First-principles data

BaMgCu (space group P4/nmm, #129); PET-OMat-S (machine-learned potential); enthalpy of formation: 0.0 eV atom⁻¹